First-principles data

Task: estimate the r2SCAN+rVV10 result for Ca<sub>Fe</sub><sup>×</sup> in CaFeO<sub>2</sub>Cl (C2/m, no. 12) (vs. pure elements, 30 atoms/cell) (remark: not the ground state; doubtful: it includes the strain energy of another functional's geometry).
Answer: defect formation energy -2.36 eV

Q: What does DFT-PBEsol give for Al<sub>Zn</sub> (site 2 of 4) in Hg<sub>2</sub>Zn<sub>4</sub>S<sub>3</sub>Se<sub>3</sub> (P1, no. 1) (1/8 substitution)?
A: The substitutional energy is 0.46 eV.

Q: What does LAK give for Sc<sub>4</sub>SbTeSeS (P2/m, no. 10) (remark: doubtful: it includes the strain energy of another functional's geometry)?
A: The enthalpy of formation is -1.38 eV per atom.

Task: estimate the rev-vdW-DF2 result for Sn substituting for Ga in Rh7Ga (Fm-3m) (1 in 4) (remark: doubtful: it includes the strain energy of another functional's geometry).
Answer: substitutional energy 0.98 eV

Task: estimate the DFT-HSE06 result for Si substituting for N (next to 1 In and 5 Sc) in Sc2InN3 (P4/nmm) (16.7% Si).
Answer: calculated occupied-unoccupied gap 0.000 eV

Task: estimate the DFT-PBEsol result for Ca<sub>2</sub>Hf<sub>3</sub>O<sub>8</sub> (C2/m, no. 12).
Answer: bulk modulus 123 GPa

Task: estimate the MS2 result for VRu<sub>2</sub>Ga (P4<sub>2</sub>/mmc, no. 131).
Answer: density of states N(E) averaged over approximately E<sub>F</sub> ± 0.4 eV 0.347 states/eV per atom

Task: estimate the DFT-HSE06 result for Ru substituting for Ti in Ruddlesden-Popper Sr2TiO4 (I4/mmm) (1 in 5).
Answer: calculated occupied-unoccupied gap 2.006 eV, total spin moment per cell 2 Bohr magnetons and highest spin moment of any atom 1.507 Bohr magnetons